Computed values

Calculations on Ca₃NiIn₃Ge₂ [P6̄2m, hexagonal] with PET-OMat-S (machine-learned potential) yield a bulk modulus of 50 GPa.

With DFT-r2SCAN, we obtain for In substituting for Cd in K2CaCdSb2 [P-4m2] (1 in 4) a substitution energy of 0.6 eV.

Calculations on the (100) surface of Na3AuO2 [P42/mnm] (4.8 Å film) with DFT-r2SCAN yield an ionization energy of 3.3 eV.

With DFT-HSE06, we obtain for a titanium-for-niobium substitution in NbNiB [P6̄2m, hexagonal] (site fraction 1/9) (remark: doubtful: it includes the strain energy of another functional's geometry) a substitution energy of -0.2 eV.

Calculations on a neutral palladium-on-chromium antisite defect in CrPd₉Cu₂ [P4/mmm, tetragonal] (48-atom supercell) with BEEF-vdW (remark: not the ground state; doubtful) yield a net spin moment of the cell of 8.65 μB.

With DFT-PBEsol, we obtain for the (001) Ni₂Al₅ surface [C2/c, monoclinic] (16.5 Å thick layer) a work function of 4.5 eV.

Calculations on HfZrGe2O8 [P-1] with DFT-r2SCAN yield a formation energy of -2.8 eV/atom.

With DFT-HSE06, we obtain for the (001) Y₆Ru₅Ag surface [Immm, orthorhombic] (21.5 Å thick layer) a density of states within about 0.2 eV of the Fermi level of 0.440 states/eV per atom.

Calculations on the (112̄0) KCdSbCl₆ surface [P312, trigonal] (10.3 Å thick layer) with DFT-PBEsol yield an ionization energy of 6.9 eV.

With DFT (LDA), we obtain for the (001) HfPt₂Cu surface [Pmmn, orthorhombic] (9.6 Å thick layer) (remark: doubtful: it includes the strain energy of another functional's geometry) a surface energy of 2.1 J/m2.

With DFT-PBEsol, we obtain for the (110) NaAgC₂ surface [P4/mmm, tetragonal] (10.5 Å thick layer) an ionization energy of 5.3 eV.

Calculations on Ag₂GeSbS₄ [Pmn2₁, orthorhombic] with PET-OMAD-S (machine-learned potential) yield a volume of 22 Å³/atom.

Calculations on the (001) CoGa₂Al₆ surface [Immm, orthorhombic] (12.5 Å thick layer) with DFT-r2SCAN yield a density of states within about 0.2 eV of the Fermi level of 0.379 states/eV per atom.

With r2SCAN+D3(BJ)-ATM, we obtain for Ta₉MoNb₂C₆ [P3m1, trigonal] (intermediate pair configuration) (remark: doubtful: the reference from which the result counts may be unsound) an interaction energy of the pair (negative for attraction) of -0.093 eV.

With DFT-HSE06, we obtain for a neutral silicon vacancy defect in Nb₂VSi₂ [P4/mbm, tetragonal] (30-atom supercell) a density of states within about 0.4 eV of the Fermi level of 0.424 states/eV per atom.

With DFT-PBEsol, we obtain for the (010) Cu₄ZnAl surface [C2/m, monoclinic] (5.2 Å thick layer) a surface energy of 1.7 J/m2.